DFT results

Compound  System  Method  Zero-point energy correction to the pre-reaction adsorption energy [eV]  ZPVE correction to ΔE_rxn (product relative to separated reactants) [eV]
Si(100)-(2×1):Cl with one Cl on each dimer atom  etch step (*Si)2(*SiCl)SiCl + Cl2(g) → (*Si)(*SiCl)SiCl2 + *SiCl (Cl2 breaking the Si-Si back bond), surface area of 1.18 nm² per cell  r2SCAN+rVV10  0.01  0.04